Computed values

grain boundary diffusion of Mg along the Σ3(111)[1-10] symmetric tilt boundary of fcc Cu; r²SCAN (remark: this method missed its lab check); energy difference between substitutional Mg and the most stable state of Mg there: 0.00 eV; excess energy of the Mg_Cu–V_Cu defect complex over the most favorable Mg state there: 1.00 eV
Si vacancy decorated with 4 H atoms near the interface of Si4O5N2 on Si(001), 3.4 Å from interface 1 on the Si side; r²SCAN (remark: one site in one model; a nearby site is lower; a lower state of another sort isn't counted; a broken-symmetry spin state; not checked against measurements); binding energy (positive if bound) relative to 4 separate atoms of interstitial H 5.5 Å into the Si (Fermi level at the VBM of Si): 7.04 eV; binding energy (positive if bound) relative to 4 separate atoms of interstitial H 5.5 Å into the Si (Fermi level at mid-gap of Si): 8.56 eV
antipolar Pbca-ZrO2 with 12.5% of the host cations replaced by thulium and 3.12% of the oxygen sites left vacant to compensate, fully relaxed, single Zr28Tm4O62 SQS; r2SCAN+rVV10 (remark: not checked against measurements); shortest lattice parameter of the pseudocubic cell: 5.087 Å; pseudocubic lattice parameter b_pc, with a_pc ≤ b_pc ≤ c_pc: 5.130 Å; longest pseudocubic axis: 5.255 Å
α-quartz SiO2 (space group P3221), C on Si's site next to S on O's site, charge +1, spin 1/2, about C1 symmetry, nucleus: Si with 3 O at 1.61 Å and 1 S at 2.09 Å, 2.09 Å from the atom with the most spin; HSE (remark: the isotropic part lacks core polarization); A_iso(²⁹Si): 27.6 MHz; ²⁹Si dipolar hyperfine coupling T (A∥ = a_iso + 2T): 0.39 MHz